Computed values

When K₂NbO₄H [Cc, monoclinic] is calculated with r2SCAN, the calculated density is 3.69 g/cm³, the energy relative to competing phases is -11 meV atom⁻¹ and the energy of cohesion is 5.02 eV per atom.
When beta-TiAl₂O₅ [Cmcm, orthorhombic] is calculated with r2SCAN+rVV10, the highest Γ-point phonon frequency without LO–TO splitting is 901 cm⁻¹, the dS/dΩ of the strongest Raman line within 120–400 cm⁻¹ is 70.3 10⁻⁹ per cm and steradian, the combined scattering efficiency of all Raman peaks from 120 to 400 cm⁻¹ (longitudinal optical phonons omitted) is 306.3 10⁻⁹ per cm and steradian and the integrated intensity of the strongest Raman peak between 120 and 400 cm⁻¹ relative to the whole spectrum is 9 %.
When Cu₂P₂SeS [Cc, monoclinic] is calculated with HSE06, the theoretical minimum direct band gap is 1.57 eV.
When Li2ZrF6 [P-31m] is calculated with HSE06, the theoretical minimum direct band gap is 9.13 eV.